Calculated properties

[rVV10] BiSbTe3 (P21/m), sheet, 1 layer: E_vac − E_CBM = 4.47 eV